Calculated properties

Calculations on a neutral Rh vacancy in tetragonal Cu2 In2 Ni1 Rh1 Zr2 [P-4m2, tetragonal] (32-atom cell, μ_i = μ_i(pure element)) with SevenNet-l3i5 (machine-learned potential) yield an energy of formation of 1.62 eV.